Within DFT (PBEsol), TaNb2Mo3 in Cmm2 (remark: without LO-TO splitting) is found to have a maximum zone-center phonon frequency (no LO-TO splitting) of 249 cm⁻¹. Within DFT (PBEsol), Rh2In2Sn in P4/mbm (remark: without LO-TO splitting) is found to have a maximum zone-center phonon frequency (no LO-TO splitting) of 204 cm⁻¹. Within DFT (PBEsol), Zr3RhGa5 in P-62m (remark: without LO-TO splitting) is found to have a maximum zone-center phonon frequency (no LO-TO splitting) of 242 cm⁻¹. Within SevenNet-l3i5 (machine-learned potential), HfInSe2 in R3m (remark: without LO-TO splitting) is found to have a maximum zone-center phonon frequency (no LO-TO splitting) of 209 cm⁻¹. TiPd4Al3 in R-3m was studied in EAM (force field) (remark: without LO-TO splitting), where its maximum zone-center phonon frequency (no LO-TO splitting) equals 231 cm⁻¹. Within MACE-MPA-0 (machine-learned potential), CaPd4P2 in P42/mnm (remark: without LO-TO splitting) is found to have a maximum zone-center phonon frequency (no LO-TO splitting) of 290 cm⁻¹. Within DFT (PBEsol), Ti6CoSe2 in P-62m (remark: without LO-TO splitting) is found to have a maximum zone-center phonon frequency (no LO-TO splitting) of 319 cm⁻¹. LaPtGa2Al in Imm2 was studied in PET-OMat-S (machine-learned potential) (remark: without LO-TO splitting), where its maximum zone-center phonon frequency (no LO-TO splitting) equals 308 cm⁻¹. Within PET-MAD-S 1.6+D3(BJ) (machine-learned potential), TiSiC2 in R3m (remark: without LO-TO splitting) is found to have a maximum zone-center phonon frequency (no LO-TO splitting) of 882 cm⁻¹. Rb2PdF3Cl in Amm2 was studied in PET-MAD-S 1.6 (machine-learned potential) (remark: without LO-TO splitting), where its maximum zone-center phonon frequency (no LO-TO splitting) equals 503 cm⁻¹. Hf5CoZn4 in P4/mmm was studied in SevenNet-l3i5 (machine-learned potential) (remark: doubtful: it relaxed to a cell whose proportions differ from the given one's by over 8%; without LO-TO splitting), where its maximum zone-center phonon frequency (no LO-TO splitting) equals 172 cm⁻¹. SrRuGa in P4/nmm was studied in MACE-MPA-0 (machine-learned potential) (remark: without LO-TO splitting), where its maximum zone-center phonon frequency (no LO-TO splitting) equals 220 cm⁻¹. Within PET-MAD-S 1.6 (machine-learned potential), Mg5Se4Te in I-4m2 (remark: without LO-TO splitting) is found to have a maximum zone-center phonon frequency (no LO-TO splitting) of 326 cm⁻¹. Mg5IrPd4 in P4/mmm was studied in DFT (PBEsol) (remark: without LO-TO splitting), where its maximum zone-center phonon frequency (no LO-TO splitting) equals 347 cm⁻¹. NaLi4NBr2 in R-3m was studied in MACE-MPA-0 (machine-learned potential) (remark: without LO-TO splitting), where its maximum zone-center phonon frequency (no LO-TO splitting) equals 669 cm⁻¹. Ta2WMoO11 in R3m was studied in rVV10 (remark: without LO-TO splitting), where its maximum zone-center phonon frequency (no LO-TO splitting) equals 1022 cm⁻¹. Within DFT (PBEsol), Sc3In2Se6 in C2/m (remark: without LO-TO splitting) is found to have a maximum zone-center phonon frequency (no LO-TO splitting) of 283 cm⁻¹. Within DFT (PBEsol), ordered SrPtGa0.5Al0.5 in Ibam (remark: without LO-TO splitting) is found to have a maximum zone-center phonon frequency (no LO-TO splitting) of 305 cm⁻¹. Within DFT (PBEsol), Mg2Cd2S3Se in Cm (remark: without LO-TO splitting) is found to have a maximum zone-center phonon frequency (no LO-TO splitting) of 332 cm⁻¹. Within PET-OMAD-S (machine-learned potential), TaWMo2 in Immm (remark: without LO-TO splitting) is found to have a maximum zone-center phonon frequency (no LO-TO splitting) of 237 cm⁻¹. Within SevenNet-0 (machine-learned potential), BaCaPb in P4/nmm (remark: doubtful: it relaxed to a cell whose proportions differ from the given one's by over 8%; without LO-TO splitting) is found to have a maximum zone-center phonon frequency (no LO-TO splitting) of 148 cm⁻¹. Pt4GaSn in P4/mmm was studied in MACE-MPA-0 (machine-learned potential) (remark: without LO-TO splitting), where its maximum zone-center phonon frequency (no LO-TO splitting) equals 219 cm⁻¹. Zr4Zn2S in C2/m was studied in DFT (PBEsol) (remark: without LO-TO splitting), where its maximum zone-center phonon frequency (no LO-TO splitting) equals 407 cm⁻¹. CrSi2-type niobium digermanide was studied in DFT (PBEsol) (remark: without LO-TO splitting), where its maximum zone-center phonon frequency (no LO-TO splitting) equals 265 cm⁻¹.